- 2H-WSe2, H dopant on a Se site: DFT-HSE06 distance between H and its nearest neighbor W in the 0 charge state 2.03 Å, H dopant offset from the lattice site at q = 0 0.74 Å, distance between H and its nearest neighbor W in the -1 charge state 2.04 Å, H dopant offset from the lattice site at q = -1 0.77 Å